First-principles data

Task: estimate the r2SCAN result for Rb<sub>2</sub>PbCl<sub>4</sub> in C2/m, No. 12.
Answer: formation energy -1.9 eV/atom

Q: What does r²SCAN+D3(BJ) give for InGaS2Se in Cmc21?
A: The formation energy is -0.8 eV/atom.